{"formula": "added sulfur atom in amorphous Ti35Si22N43", "case": "in one cell, at the most stable site, with nearby atoms Ti 2.44, Ti 2.48, Ti 2.51, Ti 2.56, N 2.72, Ti 2.77 Å away", "xc": "r2SCAN meta-GGA", "remark": "a most stable site has a host atom moved to another place, and a lower one may have been missed; a learned potential made the glass", "vibrational frequency of S in the fixed host (lowest of three modes) [cm⁻¹]": 218, "vibrational frequency of S in the fixed host (middle of three modes) [cm⁻¹]": 285, "vibrational frequency of S in the fixed host (highest of three modes) [cm⁻¹]": 343}